DFT results

When Te on O's site in monoclinic HfO2 (P21/c) (charge +2, on the O site with 3 Hf at 2.04 to 2.14 Å, atom: Te with 3 O at 2.17 to 2.78 Å and 8 Hf at 2.60 to 3.47 Å, part of the defect) is calculated with PBEsol ΔSCF on r²SCAN geometries (remark: such values missed their lab check, which had only other elements), the ΔE$_{B}$(Te 3d) relative to Te_O (q = 0) is 2.31 eV.
We ran HSE06 ΔSCF on r²SCAN geometries on Hf$_\text{Cd}$ in cubic cadmium telluride (charge +2, atom: Te with 1 Hf at 2.75 Å and 3 Cd at 2.98 to 2.99 Å, 2.8 Å from the defect) (remark: such values missed their lab check, which had only other elements) and found that its Te 3d core-level shift relative to the perfect crystal is 0.86 eV.